Calculated properties

Task: estimate the r2SCAN+U result for Rb3LaNp2O9 [P-3m1].
Answer: energy above hull 25 meV/atom and density 6.69 g/cm³

Q: What does r2SCAN+rVV10 give for Sr₃AlSb₃ [Pnma]?
A: The electrons per atom (filled shells, Al 3p) is 2.1, the electrons per atom (filled shells, Sb 5s) is 1.7, the band centre from the valence band top (filled shells, Sb 5s) is -8.77 eV, the electrons per atom (filled shells, Sb 5p) is 4.5 and the band centre from the valence band top (filled shells, Sb 5p) is -1.72 eV.

Q: What does r2SCAN+rVV10 give for cubic CsSrCl₃ [Pm3̄m]?
A: The mean Bader basin volume (Cs) is 43.5 Å³, the mean Bader basin volume (Sr) is 17.7 Å³ and the mean Bader basin volume (Cl) is 38.2 Å³.

Task: estimate the r2SCAN+rVV10 result for Sn2BrCl3 [C2/m].
Answer: nearest neighbours (Sn–Cl) 2.57 Å and nearest neighbours (Sn–Br) 2.87 Å

Q: What does r²SCAN give for ScNi₄Ag [F4̄3m]?
A: The log moment slope with log volume is 2.12 and the hydrostatic bulk modulus is 165 GPa.

Q: What does r²SCAN give for Y₂AgZn₄Ga₃ [P4̄m2]?
A: The wavelength (dip in reflectance) is 470 nm and the reflectance (dip in reflectance) is 50 %.

Task: estimate the r²SCAN result for V6CoPt [Pm-3].
Answer: field gradient Vzz (V) 1.99 ×10²¹ V/m², field gradient's asymmetry (V) 0.29, quadrupole coupling size (V) 2.50 MHz, highest NQR line (V) 0.530 MHz, field gradient Vzz (Co) 0.00 ×10²¹ V/m² and field gradient Vzz (Pt) 0.00 ×10²¹ V/m²

Q: What does r²SCAN give for V₃W₃Ge₂ [R32]?
A: The states at the Fermi level per eV per atom of its element (V 3d) is 0.63, the states at the Fermi level per eV per atom of its element (W 5d) is 0.32, the states at the Fermi level per eV per atom of its element (Ge 4s) is 0.006 and the states at the Fermi level per eV per atom of its element (Ge 4p) is 0.047.

Task: estimate the r²SCAN result for SrAg₂GeSe₂S₂ [C2].
Answer: elastic constant (C11) 75.0 GPa, elastic constant (C12) 35.9 GPa, elastic constant (C13) 37.6 GPa, elastic constant (C22) 48.8 GPa, elastic constant (C23) 35.6 GPa and elastic constant (C33) 73.8 GPa

Q: What does r2SCAN+rVV10 give for C14H10N2O2 [P-1]?
A: The electron density of states mass is 8.9 m_e, the effective density of conduction states at 300 K is 6.6e+20 per cm³, the distance to the next conduction band is 0.09 eV, the hole mass is 4.7 m_e, the hole density of states mass is 9.9 m_e and the effective density of valence states at 300 K is 7.8e+20 per cm³.

Q: What does r2SCAN+rVV10 give for C₁₂H₁₀Cl₂N₂O₂ [P1̄]?
A: The electrons per atom (filled shells, N 2p) is 3.1, the band centre from the valence band top (filled shells, N 2p) is -4.29 eV, the electrons per atom (filled shells, Cl 3p) is 5.1 and the band centre from the valence band top (filled shells, Cl 3p) is -3.20 eV.

Q: What does r2SCAN+rVV10 give for SnH₆C₂OSF₂ [P1̄]?
A: The hole mass (at 11° from c) is 1.8 m_e, the hole mass (at 10° from a) is 4.0 m_e and the hole mass (at 8° from the normal to the ac plane) is 8.2 m_e.